First-principles data

- sodium silver gallium oxide NaAgGa2O4 [P-3m1, no. 164], (01-12)-oriented surface: r2SCAN E_surf 0.78 J/m2
- barium magnesium antimonide BaMg2Sb2 [P-3m1, no. 164], (10-12)-oriented surface: r²SCAN+rVV10 E_surf 0.68 J/m2
- Pd-Cu compound Pd4Cu3 [C2/m, no. 12], (31-1)-oriented surface: r2SCAN E_surf 1.53 J/m2
- lanthanum aluminum oxide La3AlO6 [R-3, no. 148], (11-23)-oriented surface: r2SCAN E_surf 0.83 J/m2
- Ta-Sn compound Ta2Sn [I4/mmm, no. 139], (105)-oriented surface: r²SCAN+rVV10 E_surf 2.24 J/m2
- Zr2Al3C4 [P63/mmc], (0001) surface: r2SCAN E_surf 1.71 J/m2
- TbSbO4 [P-1], (010) surface: r2SCAN E_surf 1.43 J/m2
- Ta-Co compound Ta2Co [I4/mcm, no. 140], (001)-oriented surface, ISPIN = 1: r2SCAN E_surf 3.01 J/m2
- hafnium tungsten silicide HfWSi [Pnma, no. 62], (101)-oriented surface: r2SCAN E_surf 2.56 J/m2
- lead yttrium telluride PbY2Te4 [Pnma, no. 62], (102)-oriented surface: r2SCAN E_surf 0.32 J/m2
- ferroelectric orthorhombic zirconium dioxide (110) surface: r2SCAN E_surf 1.63 J/m2; vs lab value: ZrO2 (amorphous): mean surface energy = 0.5 J/m² (surface in air, drop solution calorimetry)
- MoGe2 [Pnma], (101) surface: r2SCAN E_surf 1.83 J/m2
- TiGeO4 (100) surface [Cmmm, no. 65]: r²SCAN+rVV10 E_surf 1.05 J/m2
- indium telluride In4Te [I4/m, no. 87], (301)-oriented surface: r²SCAN+rVV10 (remark: perhaps lowered by a distortion) E_surf 0.34 J/m2
- Er3Cu4Ge4 [Immm], (121) surface: r2SCAN E_surf 1.32 J/m2
- thulium iron carbide Tm2Fe17C3 [R-3m, no. 166], (10-11)-oriented surface: r2SCAN E_surf 2.39 J/m2
- lead zirconium sulfide PbZrS3 [Pnma, no. 62], (101)-oriented surface: r²SCAN+rVV10 E_surf 0.41 J/m2
- CaMg2F6 [P42/mnm], (110) surface: r2SCAN E_surf 0.67 J/m2
- Sm-Sn-Bi compound SmSnBi [Cmcm, no. 63], (010)-oriented surface: r²SCAN+rVV10 E_surf 0.98 J/m2
- silver bismuth fluoride Ag6BiF12 [R-3, no. 148], (14-50)-oriented surface: r2SCAN E_surf 0.34 J/m2
- iron boride Fe5B2 [Cmmm, no. 65], (101)-oriented surface: r2SCAN E_surf 2.56 J/m2
- ordered Mg0.25Hg0.5Zn0.25Se (101) surface [I-4, no. 82]: r²SCAN+rVV10 E_surf 0.54 J/m2
- holmium aluminate perovskite (121) surface: r²SCAN+rVV10 E_surf 1.98 J/m2
- CaLa2S4 [I-42d], (211) surface: r²SCAN+rVV10 E_surf 0.91 J/m2
- Mn5Ge3 [P63/mcm], (10-10) surface: r2SCAN E_surf 1.38 J/m2
- iron nickel germanide Fe2Ni8Ge [C2/m, no. 12], (100)-oriented surface: r2SCAN E_surf 2.13 J/m2
- zinc-blende CdTe [F-43m], (110) surface: r²SCAN+rVV10 E_surf 0.37 J/m2
- chalcopyrite-type zinc tin antimonide (101) surface: r²SCAN+rVV10 (remark: may be polar) E_surf 0.72 J/m2
- Mg-Co-Zn compound Mg2CoZn3 [R-3m, no. 166], (11-20)-oriented surface: r2SCAN E_surf 1.33 J/m2
- Ga2BaSiS6 (100) surface [P1, no. 1]: r2SCAN (remark: may be polar) E_surf 0.55 J/m2
- scandium titanium nitride ScTi2N2 [C2/m, no. 12], (101)-oriented surface: r2SCAN E_surf 1.84 J/m2
- Cs2NaSbBr6 [Fm-3m], (111) surface: r²SCAN+rVV10 (remark: may be polar) E_surf 0.32 J/m2